Q: What does r2SCAN+rVV10 give for wurtzite GaN with Gd on 33.3% of the cation sites ((0001) film at -3% biaxial strain, one quasi-random Ga32Gd16N48 cell) (remark: not checked against measurements)?
A: The static permittivity perpendicular to c (at fixed strain) is 12.22 and the static permittivity along c (at fixed strain) is 13.64.

Task: estimate the DFT (PBEsol) result for wurtzite AlN with Sc on 20.8% of the cation sites (stress-free, one quasi-random Al38Sc10N48 cell).
Answer: static permittivity perpendicular to c (at fixed strain) 9.37 and static permittivity along c (at fixed strain) 12.13

Q: What does DFT (PBEsol) give for wurtzite ZnO doped with Y (8.33% of cation sites), charge-compensated by cation vacancies (4.17% of cation sites) (unstressed, disorder represented by a single Zn₄₂Y₄O₄₈ quasirandom cell) (remark: not checked against measurements)?
A: The static permittivity perpendicular to c (at fixed strain) is 11.50 and the static permittivity along c (at fixed strain) is 13.14.

Q: What does DFT (PBEsol) give for wurtzite GaN co-doped with Sr (25% of cation sites) and Zr (25% of cation sites) (unstressed, disorder represented by a single Ga₂₄Sr₁₂Zr₁₂N₄₈ quasirandom cell) (remark: not checked against measurements)?
A: The static permittivity perpendicular to c (at fixed strain) is 15.41 and the static permittivity along c (at fixed strain) is 19.41.

Q: What does DFT (r2SCAN) give for wurtzite GaN with Ca on 33.3% of the cation sites and Nb on 16.7% of the cation sites (stress-free, one quasi-random Ga24Ca16Nb8N48 cell) (remark: not checked against measurements)?
A: The static permittivity perpendicular to c (at fixed strain) is 13.55 and the static permittivity along c (at fixed strain) is 17.36.

Task: estimate the DFT (PBEsol) result for In-substituted wurtzite GaN (33.3% cation-site substitution) (film orientation (0001), -3% biaxial strain, Ga₃₂In₁₆N₄₈ simulation cell, one quasi-random structure) (remark: not checked against measurements).
Answer: static permittivity perpendicular to c (at fixed strain) 10.80 and static permittivity along c (at fixed strain) 12.26

Task: estimate the r2SCAN+rVV10 result for wurtzite AlN co-doped with Ca (25% of cation sites) and Zr (25% of cation sites) (unstressed, disorder represented by a single Al₂₄Ca₁₂Zr₁₂N₄₈ quasirandom cell).
Answer: static permittivity perpendicular to c (at fixed strain) 11.41 and static permittivity along c (at fixed strain) 16.28

Task: estimate the r2SCAN+rVV10 result for wurtzite Zn₀.₆₇Mg₀.₃₃O doped with Sc (4.17% of cation sites), charge-compensated by cation vacancies (2.08% of cation sites) (unstressed, disorder represented by a single Zn₂₉Mg₁₆Sc₂O₄₈ quasirandom cell) (remark: not checked against measurements).
Answer: static permittivity perpendicular to c (at fixed strain) 7.25 and static permittivity along c (at fixed strain) 9.94

Q: What does DFT (r2SCAN) give for Dy-substituted wurtzite AlN (4.17% cation-site substitution) (unstressed, disorder represented by a single Al₄₆Dy₂N₄₈ quasirandom cell)?
A: The static permittivity perpendicular to c (at fixed strain) is 8.13 and the static permittivity along c (at fixed strain) is 9.63.

Q: What does r2SCAN+rVV10 give for wurtzite AlN co-doped with Mg (6.25% of cation sites) and Mo (2.08% of cation sites) (unstressed, disorder represented by a single Al₄₄Mg₃MoN₄₈ quasirandom cell)?
A: The static permittivity perpendicular to c (at fixed strain) is 8.24 and the static permittivity along c (at fixed strain) is 10.16.

Task: estimate the DFT (PBEsol) result for La-substituted wurtzite GaN (33.3% cation-site substitution) (film orientation (0001), 0% biaxial strain, Ga₃₂La₁₆N₄₈ simulation cell, one quasi-random structure) (remark: not checked against measurements).
Answer: static permittivity perpendicular to c (at fixed strain) 18.52 and static permittivity along c (at fixed strain) 20.97

Q: What does DFT-LDA give for wurtzite GaN co-doped with Mg (4.17% of cation sites) and Ge (4.17% of cation sites) (unstressed, disorder represented by a single Ga₄₄Mg₂Ge₂N₄₈ quasirandom cell) (remark: not checked against measurements)?
A: The static permittivity perpendicular to c (at fixed strain) is 9.72 and the static permittivity along c (at fixed strain) is 10.71.

Task: estimate the r2SCAN+rVV10 result for Gd-substituted wurtzite AlN (4.17% cation-site substitution) (unstressed, disorder represented by a single Al₄₆Gd₂N₄₈ quasirandom cell).
Answer: static permittivity perpendicular to c (at fixed strain) 8.18 and static permittivity along c (at fixed strain) 9.67

Q: What does DFT-LDA give for wurtzite Al0.67Sc0.33N with Si on 2.08% of the cation sites and C on 2.08% of the anion sites (stress-free, one quasi-random Al31Sc16SiCN47 cell)?
A: The static permittivity perpendicular to c (at fixed strain) is 9.92 and the static permittivity along c (at fixed strain) is 14.26.

Task: estimate the hybrid DFT (HSE06) result for Gd-substituted wurtzite AlN (8.33% cation-site substitution) (unstressed, disorder represented by a single Al₄₄Gd₄N₄₈ quasirandom cell).
Answer: static permittivity perpendicular to c (at fixed strain) 8.49 and static permittivity along c (at fixed strain) 10.28

Q: What does DFT (PBEsol) give for Y-substituted wurtzite AlN (50% cation-site substitution) (unstressed, disorder represented by a single Al₂₄Y₂₄N₄₈ quasirandom cell)?
A: The static permittivity perpendicular to c (at fixed strain) is 12.00 and the static permittivity along c (at fixed strain) is 17.28.

Q: What does DFT (r2SCAN) give for wurtzite GaN co-doped with Mg (4.17% of cation sites) and Sn (4.17% of cation sites) (unstressed, disorder represented by a single Ga₄₄Mg₂Sn₂N₄₈ quasirandom cell) (remark: not checked against measurements)?
A: The static permittivity perpendicular to c (at fixed strain) is 9.73 and the static permittivity along c (at fixed strain) is 10.83.

Task: estimate the DFT (r2SCAN) result for Gd-substituted wurtzite GaN (16.7% cation-site substitution) (film orientation (0001), -3% biaxial strain, Ga₄₀Gd₈N₄₈ simulation cell, one quasi-random structure) (remark: not checked against measurements).
Answer: static permittivity perpendicular to c (at fixed strain) 10.45 and static permittivity along c (at fixed strain) 12.03

Q: What does DFT (PBEsol) give for wurtzite GaN co-doped with Ca (16.7% of cation sites) and Ge (16.7% of cation sites) (unstressed, disorder represented by a single Ga₃₂Ca₈Ge₈N₄₈ quasirandom cell) (remark: not checked against measurements)?
A: The static permittivity perpendicular to c (at fixed strain) is 11.40 and the static permittivity along c (at fixed strain) is 12.45.

Q: What does r2SCAN+rVV10 give for wurtzite AlN co-doped with Ca (16.7% of cation sites) and Ti (16.7% of cation sites) (film orientation (0001), -3% biaxial strain, Al₃₂Ca₈Ti₈N₄₈ simulation cell, one quasi-random structure) (remark: not checked against measurements)?
A: The static permittivity perpendicular to c (at fixed strain) is 9.87 and the static permittivity along c (at fixed strain) is 11.92.

Q: What does DFT (r2SCAN) give for wurtzite GaN co-doped with Sr (12.5% of cation sites) and Zr (12.5% of cation sites) (unstressed, disorder represented by a single Ga₃₆Sr₆Zr₆N₄₈ quasirandom cell) (remark: not checked against measurements)?
A: The static permittivity perpendicular to c (at fixed strain) is 11.99 and the static permittivity along c (at fixed strain) is 13.61.

Task: estimate the r2SCAN+rVV10 result for wurtzite Al0.67Sc0.33N with Mg on 2.08% of the cation sites and O on 2.08% of the anion sites (stress-free, one quasi-random Al31Sc16MgN47O cell).
Answer: static permittivity perpendicular to c (at fixed strain) 9.38 and static permittivity along c (at fixed strain) 13.07

Q: What does DFT (PBEsol) give for w-ZnO ((0001) thin film under -3% biaxial strain) (remark: not checked against measurements)?
A: The static permittivity perpendicular to c (at fixed strain) is 9.67 and the static permittivity along c (at fixed strain) is 10.27.

Q: What does DFT-LDA give for wurtzite Ga0.75Sc0.25N with Y on 16.7% of the cation sites (stress-free, one quasi-random Ga28Sc12Y8N48 cell) (remark: not checked against measurements)?
A: The static permittivity perpendicular to c (at fixed strain) is 11.81 and the static permittivity along c (at fixed strain) is 16.11.

Task: estimate the DFT (PBEsol) result for wurtzite AlN with In on 16.7% of the cation sites, with the dopants filling whole columns along c (stress-free, Al40In8N48 cell).
Answer: static permittivity perpendicular to c (at fixed strain) 8.95 and static permittivity along c (at fixed strain) 10.53

Q: What does DFT (PBEsol) give for wurtzite GaN with Mg on 2.08% of the cation sites and O on 2.08% of the anion sites (stress-free, one quasi-random Ga47MgN47O cell) (remark: not checked against measurements)?
A: The static permittivity perpendicular to c (at fixed strain) is 10.09 and the static permittivity along c (at fixed strain) is 11.22.

Q: What does DFT (PBEsol) give for wurtzite Zn0.67Mg0.33O with Al on 4.17% of the cation sites and compensating vacancies on 2.08% of the cation sites (stress-free, one quasi-random Zn29Mg16Al2O48 cell) (remark: not checked against measurements)?
A: The static permittivity perpendicular to c (at fixed strain) is 7.92 and the static permittivity along c (at fixed strain) is 9.20.

Task: estimate the r2SCAN+rVV10 result for wurtzite GaN with Be on 4.17% of the cation sites and Ti on 4.17% of the cation sites (stress-free, one quasi-random Ga44Be2Ti2N48 cell) (remark: not checked against measurements).
Answer: static permittivity perpendicular to c (at fixed strain) 9.94 and static permittivity along c (at fixed strain) 11.16

Task: estimate the DFT-LDA result for B-substituted wurtzite GaN (16.7% cation-site substitution) (film orientation (0001), -2% biaxial strain, Ga₄₀B₈N₄₈ simulation cell, one quasi-random structure) (remark: not checked against measurements).
Answer: static permittivity perpendicular to c (at fixed strain) 9.36 and static permittivity along c (at fixed strain) 11.68

Q: What does DFT (PBEsol) give for wurtzite Al₀.₆₇Sc₀.₃₃N co-doped with Mg (4.17% of cation sites) and Si (4.17% of cation sites) (unstressed, disorder represented by a single Al₂₈Sc₁₆Si₂Mg₂N₄₈ quasirandom cell)?
A: The static permittivity perpendicular to c (at fixed strain) is 10.05 and the static permittivity along c (at fixed strain) is 13.84.

Task: estimate the DFT (PBEsol) result for wurtzite AlN co-doped with Zn (16.7% of cation sites) and Ti (16.7% of cation sites) (film orientation (0001), -2% biaxial strain, Al₃₂Zn₈Ti₈N₄₈ simulation cell, one quasi-random structure) (remark: not checked against measurements).
Answer: static permittivity perpendicular to c (at fixed strain) 10.33 and static permittivity along c (at fixed strain) 12.33

Task: estimate the r2SCAN+rVV10 result for wurtzite GaN co-doped with Mg (16.7% of cation sites) and Hf (16.7% of cation sites) (film orientation (0001), +2% biaxial strain, Ga₃₂Mg₈Hf₈N₄₈ simulation cell, one quasi-random structure) (remark: not checked against measurements).
Answer: static permittivity perpendicular to c (at fixed strain) 10.67 and static permittivity along c (at fixed strain) 13.69